Simulation summary

## Ba2 Cr1 Nb1 O6 in Fm-3m, No. 225
r2SCAN+U shifted to the HSE06 gap results
long-wavelength refractive index: 2.22
high-frequency dielectric constant ε∞: 4.93
real part of the complex refractive index at 589 nm: 2.29
Vd: 23
direct absorption edge (α = 1 μm⁻¹): 4.41 eV
calculated absorption onset relative to the band gap: 0.90 eV

## O6 Sc1 Sr2 Ta1 in C2/m, No. 12
r2SCAN shifted to the HSE06 gap results
long-wavelength refractive index: 2.00
high-frequency dielectric constant ε∞: 4.01
real part of the complex refractive index at 589 nm: 2.04
Δn(λ → ∞): 0.015
Δn(589 nm): 0.016
Vd: 36

## Na3YbCl6 in R3
r2SCAN+rVV10 shifted to the HSE06 gap results
long-wavelength refractive index: 1.60
high-frequency dielectric constant ε∞: 2.55
real part of the complex refractive index at 589 nm: 1.62
Δn(λ → ∞): 0.007
Δn(589 nm): 0.010
Vd: 34

## Bi4 Br2 O9 Po2 in P4mm, No. 99
r2SCAN+rVV10 shifted to the HSE06 gap results
long-wavelength refractive index: 2.41
high-frequency dielectric constant ε∞: 5.82
real part of the complex refractive index at 589 nm: 2.52
Δn(λ → ∞): 0.134
Δn(589 nm): 0.151
Vd: 18

## In1 K2 Na1 Sb2 in Cmce, No. 64
r2SCAN+rVV10 shifted to the HSE06 gap results
long-wavelength refractive index: 2.92
high-frequency dielectric constant ε∞: 8.51
real part of the complex refractive index at 589 nm: 3.85
Δn(λ → ∞): 0.208
Δn(589 nm): 0.491
direct absorption edge (α = 1 μm⁻¹): 1.40 eV

## sphene (CaTiSiO5) in C2/c, No. 15
r2SCAN shifted to the HSE06 gap results
long-wavelength refractive index: 1.94
high-frequency dielectric constant ε∞: 3.77
real part of the complex refractive index at 589 nm: 1.99
Δn(λ → ∞): 0.157
Δn(589 nm): 0.181
Vd: 27
experiment: refractive index 2.1 (titanite, at 589 nm, greatest principal value); CaTiSiO5 (sphene): size of the birefringence 0.134 (at 589 nm)

## Cl6 Na2 Tb1 Tl1 in R3, No. 146
r2SCAN+rVV10 shifted to the HSE06 gap results
long-wavelength refractive index: 1.75
high-frequency dielectric constant ε∞: 3.07
real part of the complex refractive index at 589 nm: 1.79
Δn(λ → ∞): 0.014
Δn(589 nm): 0.014
Vd: 32

## F6 Ra1 Rh1 in R-3m, No. 166
r2SCAN shifted to the HSE06 gap results
long-wavelength refractive index: 1.71
high-frequency dielectric constant ε∞: 2.92
real part of the complex refractive index at 589 nm: 1.80
Δn(λ → ∞): 0.068
Δn(589 nm): 0.090
direct absorption edge (α = 1 μm⁻¹): 2.31 eV

## Ba3PuRe2N8 in P-3m1
r2SCAN shifted to the HSE06 gap results
long-wavelength refractive index: 2.62
high-frequency dielectric constant ε∞: 6.84
real part of the complex refractive index at 589 nm: 2.93
Δn(λ → ∞): 0.131
Δn(589 nm): 0.145
direct absorption edge (α = 1 μm⁻¹): 2.17 eV

## MnP4 in Cc
r2SCAN shifted to the HSE06 gap results
long-wavelength refractive index: 3.68
high-frequency dielectric constant ε∞: 13.6
real part of the complex refractive index at 589 nm: 4.31
Δn(λ → ∞): 0.112
Δn(589 nm): 0.373
direct absorption edge (α = 1 μm⁻¹): 1.95 eV

## Ce3 Cu1 Ge1 S7 in P63, No. 173
r2SCAN shifted to the HSE06 gap results
long-wavelength refractive index: 2.40
high-frequency dielectric constant ε∞: 5.78
real part of the complex refractive index at 589 nm: 2.50
Δn(λ → ∞): 0.055
Δn(589 nm): 0.057
Vd: 17

## Fr4 Hg1 P2 in R-3m, No. 166
r2SCAN+rVV10 shifted to the HSE06 gap results
long-wavelength refractive index: 2.43
high-frequency dielectric constant ε∞: 5.90
real part of the complex refractive index at 589 nm: 3.16
Δn(λ → ∞): 0.361
Δn(589 nm): 0.417
direct absorption edge (α = 1 μm⁻¹): 2.05 eV